r2SCAN+U run on monoclinic lead(II) metavanadate [#12] finished: calculated density = 4.89 g/cm³, signed distance to the hull of all other phases (positive above) = 16 meV per atom [lab value: PbV2O6 (Pnma): density 5.88 g/cm³]
strained cells' levels (r2SCAN, without spin-orbit coupling) run on rhombohedral BiPbTe4 [#166], temperature: 600, bands: hse06, carriers: holes, doping: 19 finished: hole deformation potential = 3.0 eV
r2SCAN run on Ca2Y6SbSe7 [R-3m] finished: ΔHf = -2.0 eV atom⁻¹
r2SCAN run on tetragonal Zn4Ag8La [#139] finished: highest Γ-point phonon frequency without LO–TO splitting = 218 cm-1, lowest optical phonon frequency = 57 cm-1, La vibrational wavenumber (in phase with its own images) = 94 cm-1
r2SCAN run on trigonal Ni2CoSi6 [#164] finished: magnetic moment = 0.0 μB per atom
r2SCAN+rVV10 run on tetragonal AlZnBiS4 [#126] finished: bulk modulus B0 = 43 GPa
r2SCAN+D4 run on trigonal Bi4Sb2Te3 [#164] (remark: with spin-orbit coupling) finished: signed distance to the hull of all other phases (positive above) = 76 meV per atom
HSE06 run on rhombohedral BiPbAsF2 [#160] finished: calculated min. direct gap = 0.35 eV
r2SCAN run on rhombohedral WNa6K6O6 [#148] finished: volume per atom = 25 A^3/atom
r2SCAN, with a whole hole run on tetragonal Cu3SiO4 [#121] finished: O K-edge XANES first-peak cross section (full core hole) = 0.935 Mb, O K-edge first-peak energy with a full core hole = 536.4 eV, first inflection point of the O K-edge with a full core hole = 530.1 eV, position of the oxygen K-edge absorption maximum in the full core-hole (FCH) approximation = 538.6 eV
r2SCAN+rVV10 run on zeta-V2O5 [C2/m] finished: calculated density = 3.54 g/cm³, signed distance to the hull of all other phases (positive above) = 32 meV per atom, crystal binding energy relative to isolated atoms = 5.92 eV atom⁻¹ [lab value: V2O5 (Pmmn): density 3.36 g/cm³ (293 K); V2O5 (orthorhombic, Pmmn): cohesive energy 3802 kJ/mol (atomization energy at 0 K)]
r2SCAN run on monoclinic zinc orthosilicate [#7] finished: bulk modulus B0 = 90 GPa